Calculations on monoclinic magnesium hafnium zirconium nitride (Mg3HfZr5N3) (space group Cm) with hybrid DFT (HSE06) (remark: doubtful) yield an enthalpy of mixing ΔH_mix from the C2/m end members MgZr2N and MgHf2N of -1.465 meV atom⁻¹.